At the vdW-DF3-opt2 level, Sn₂Si₅C₄Ge₃ (space group Cm) shows a density of states within about 0.4 eV of the Fermi level of 0.156 states/eV per atom.
According to r²SCAN+rVV10, substitutional Mn on the W site (site 1 of 3) in W₂N₃ (space group Cm) (1 out of 12) has a density of states within about 0.4 eV of the Fermi level of 0.287 states/eV per atom.
According to HSE06, LaY₁₄Zr (space group P4/mmm) has a density of states within about 0.4 eV of the Fermi level of 1.351 states/eV per atom.
According to HSE12s, La₆CoZn₂ (space group P6̄2m) has a density of states within about 0.4 eV of the Fermi level of 1.043 states/eV per atom.
At the r²SCAN+D3(BJ)-ATM level, Ca₆Ti₁₁SbO₂₄ (space group Cm) shows a density of states within about 0.4 eV of the Fermi level of 0.382 states/eV per atom.
At the vdW-DF2 level, substitutional Cd on the Au site in LaAu₂Ge₂ (space group I4/mmm) (1 out of 10) shows a density of states within about 0.4 eV of the Fermi level of 0.311 states/eV per atom.
At the LDA (VWN) level, MnCo₂Sn (space group P4/mmm) shows a density of states within about 0.4 eV of the Fermi level of 0.602 states/eV per atom, a spin polarisation near the Fermi level of 24.68 % and a largest spin moment on one atom of 3.080 μB. Experiment gives MnCo2Sn (L2_1, Fm-3m) an ordered moment of 3.6 μB (for Mn).
According to HSE06, a neutral S-site vacancy (next to 2 Nb and 1 Re) in NbReS₂Te₂ (space group Imm2) (periodic cell with 36 atoms) has a density of states within about 0.4 eV of the Fermi level of 0.355 states/eV per atom.
At the r²SCAN level, substitutional Ru on the Fe site (site 1 of 2) in Fe₂Co₃ (space group P6̄m2) (Ru doping level: 6.25%) shows a density of states within about 0.4 eV of the Fermi level of 0.988 states/eV per atom, a spin polarisation near the Fermi level of -63.22 %, a net spin moment of the cell of 80.36 μB and a largest spin moment on one atom of 2.694 μB.
According to HSE06, substitutional Ge on the Si site (10-fold site) in Y₅Si₃ (space group Fmmm) (1 out of 12) has a density of states within about 0.4 eV of the Fermi level of 0.783 states/eV per atom.
At the LDA level, a neutral Ga-site vacancy (12-fold site) in ScRhGa₅ (space group P4/mmm) (periodic cell with 28 atoms) shows a density of states within about 0.4 eV of the Fermi level of 0.340 states/eV per atom.
At the r²SCAN level, substitutional Fe on the Ti site in Ti₃NbN₄ (space group Pm3̄m) (1 out of 12) shows a density of states within about 0.4 eV of the Fermi level of 0.440 states/eV per atom, a spin polarisation near the Fermi level of -6.32 % and a largest spin moment on one atom of 3.361 μB.
At the HSE06 level, substitutional Ge on the Sn site (6-fold site) in PdNiAu₂Sn₄ (space group P2/m) (1 out of 16) shows a density of states within about 0.4 eV of the Fermi level of 0.302 states/eV per atom.
At the optPBE-vdW level, LaYScGa₂ (space group F222) shows a density of states within about 0.4 eV of the Fermi level of 1.074 states/eV per atom.
According to PBEsol, substitutional Ge on the Bi site in Au₅CuBi (space group P4/mmm) (1 out of 4) has a density of states within about 0.4 eV of the Fermi level of 0.354 states/eV per atom.
According to PBEsol, substitutional vanadium on the Sc site in NiAs-type ScTe (1 out of 24) has a density of states within about 0.4 eV of the Fermi level of 0.785 states/eV per atom, a spin polarisation near the Fermi level of 2.60 %, a net spin moment of the cell of 2.439 μB and a largest spin moment on one atom of 2.412 μB.
According to SG4, Cu₃Zn (space group C2/m) has a density of states within about 0.4 eV of the Fermi level of 0.271 states/eV per atom.
At the PBEsol level, NbW₂Mo (space group Immm) shows a density of states within about 0.4 eV of the Fermi level of 0.462 states/eV per atom, a shear modulus (Hill average) of 125.7 GPa, a Young's modulus (Hill average) of 327.5 GPa, a Poisson's ratio (Hill average) of 0.303, a longitudinal speed of sound in a polycrystal of 5.547 km/s and a transverse speed of sound in a polycrystal of 2.948 km/s.
According to BEEF-vdW, Si substituting for Ge (4-fold site) in Ca2Cu4PtGe3 (space group C222) (1 in 9) has a density of states within about 0.4 eV of the Fermi level of 0.417 states/eV per atom.
At the r²SCAN level, Ru substituting for Rh in ScRhCu2 (space group P4/mmm) (1 in 8) shows a density of states within about 0.4 eV of the Fermi level of 0.182 states/eV per atom.
According to HSE06, substitutional I on the Te site in Sc₆CuTe₂ (space group P6̄2m) (1 out of 6) has a density of states within about 0.4 eV of the Fermi level of 0.690 states/eV per atom.
At the HISS level, a neutral La-site vacancy (next to 3 Pt) in La₈IrPt₅ (space group I4̄) (periodic cell with 28 atoms) shows a density of states within about 0.4 eV of the Fermi level of 0.570 states/eV per atom.
At the PBEsol level, Sn₄GeSi₇ (space group Cm) (remark: doubtful: it relaxed to a cell whose proportions differ from the given one's by over 8%) shows a density of states within about 0.4 eV of the Fermi level of 0.108 states/eV per atom.
At the r²SCAN level, substitutional Mn on the Co site in Ir₇Co (space group Fm3̄m) (1 out of 4) shows a density of states within about 0.4 eV of the Fermi level of 0.895 states/eV per atom, a spin polarisation near the Fermi level of 6.11 % and a largest spin moment on one atom of 3.808 μB.
According to r²SCAN, substitutional Pd on the Rh site (site 1 of 3) in Sc₂Ir₃Rh₃B₄ (space group P2/m) (1 out of 6) has a density of states within about 0.4 eV of the Fermi level of 0.359 states/eV per atom.
At the MGGAC level, substitutional Pb on the Ga site in Pt₅GaP (space group P4/mmm) (1 out of 4) shows a density of states within about 0.4 eV of the Fermi level of 0.219 states/eV per atom.
At the TM level, Co substituting for Ni in YNiSi (space group I41md) (1 in 10) shows a density of states within about 0.4 eV of the Fermi level of 0.739 states/eV per atom.
According to rev-vdW-DF2, Y₂OBr₂ (space group C2/m) has a density of states within about 0.4 eV of the Fermi level of 0.510 states/eV per atom.
At the r²SCAN level, substitutional Fe on the Pd site (site 2 of 2) in D022 Pd₃In (1 out of 24) shows a density of states within about 0.4 eV of the Fermi level of 0.455 states/eV per atom, a spin polarisation near the Fermi level of -16.10 %, a net spin moment of the cell of 3.609 μB and a largest spin moment on one atom of 3.292 μB.
According to PBEsol, substitutional Ge on the P site in In₂PSb (space group P3m1) (1 out of 9) has a density of states within about 0.4 eV of the Fermi level of 0.141 states/eV per atom.
According to r²SCAN+SOC, a neutral Si-site vacancy (site 5 of 5) in Ge₆Si₅C₃ (space group Cm) (periodic cell with 28 atoms) has a density of states within about 0.4 eV of the Fermi level of 0.120 states/eV per atom.
At the r²SCAN+rVV10 level, BaMoWO₆ (space group P312) shows a density of states within about 0.4 eV of the Fermi level of 0.267 states/eV per atom, a spin polarisation near the Fermi level of 99.22 % and a largest spin moment on one atom of 1.569 μB.